Computed values

Formula  Space group  Functional  Result
intermetallic Ta₃Cr  P4/mmm, #123  r2SCAN  c44 51.88 GPa; isotropic Poisson ratio (VRH) 0.379; speed of sound (longitudinal, polycrystalline) 4.353 km/s; vt (polycrystal) 1.920 km/s; Debye temperature from elastic wave velocities 253.7 K
intermetallic WIr₃  Pm3̄m, #221  PBEsol  c44 270.6 GPa; isotropic Poisson ratio (VRH) 0.248; speed of sound (longitudinal, polycrystalline) 5.625 km/s; vt (polycrystal) 3.255 km/s; Debye temperature from elastic wave velocities 442.4 K
intermetallic Sc₁₀CuAu  I4/mmm, #139  PET-OMat-S (machine-learned potential)  c44 38.74 GPa; isotropic Poisson ratio (VRH) 0.317; speed of sound (longitudinal, polycrystalline) 4.468 km/s; vt (polycrystal) 2.312 km/s; Debye temperature from elastic wave velocities 271.9 K
intermetallic Ba₂SrCa  P4mm, #99  optB88-vdW  c44 11.34 GPa
Ta₄AuC₂As  P6̄m2, #187  PET-OMat-S (machine-learned potential)  c44 108.8 GPa; isotropic Poisson ratio (VRH) 0.295; speed of sound (longitudinal, polycrystalline) 4.831 km/s; vt (polycrystal) 2.604 km/s; Debye temperature from elastic wave velocities 353.4 K
Ga₂Al₄P₃Sb₃  P3m1, #156  PBEsol  c44 27.03 GPa; isotropic Poisson ratio (VRH) 0.279; Vickers hardness (empirical model) 4.956 GPa; speed of sound (longitudinal, polycrystalline) 5.185 km/s; vt (polycrystal) 2.869 km/s; Debye temperature from elastic wave velocities 327.7 K
SrPbCl₄ (strontium lead chloride)  P4/mmm, #123  SevenNet-0 (machine-learned potential)  c44 6.89 GPa; isotropic Poisson ratio (VRH) 0.350; speed of sound (longitudinal, polycrystalline) 3.417 km/s; vt (polycrystal) 1.641 km/s; Debye temperature from elastic wave velocities 177.7 K
ScNaF₄ (scandium sodium fluoride)  P4/mmm, #123  SevenNet-0 (machine-learned potential)  c44 20.69 GPa; isotropic Poisson ratio (VRH) 0.286; speed of sound (longitudinal, polycrystalline) 6.276 km/s; vt (polycrystal) 3.437 km/s; Debye temperature from elastic wave velocities 497.9 K
YSc₂GaO (yttrium scandium gallium oxide)  P4/mmm, #123  SevenNet-l3i5 (machine-learned potential)  c44 37.85 GPa; isotropic Poisson ratio (VRH) 0.345; speed of sound (longitudinal, polycrystalline) 6.085 km/s; vt (polycrystal) 2.962 km/s; Debye temperature from elastic wave velocities 374.6 K
Ga2GeSe  I-42d  MACE-MPA-0+D3(BJ) (machine-learned potential)  c44 25.94 GPa; isotropic Poisson ratio (VRH) 0.345; speed of sound (longitudinal, polycrystalline) 4.022 km/s; vt (polycrystal) 1.954 km/s; Debye temperature from elastic wave velocities 227.6 K
FeAuF₆ (iron gold fluoride)  R3̄, #148  PBEsol  c44 20.95 GPa; largest single-site spin moment (m_max) 3.463 μB; isotropic Poisson ratio (VRH) 0.145; speed of sound (longitudinal, polycrystalline) 2.616 km/s; vt (polycrystal) 1.686 km/s; Debye temperature from elastic wave velocities 224.8 K
Nb₄InAlC₂ (niobium indium aluminum carbide)  P6̄m2, #187  MACE-MPA-0 (machine-learned potential)  c44 87.05 GPa; isotropic Poisson ratio (VRH) 0.271; speed of sound (longitudinal, polycrystalline) 6.109 km/s; vt (polycrystal) 3.426 km/s; Debye temperature from elastic wave velocities 455.0 K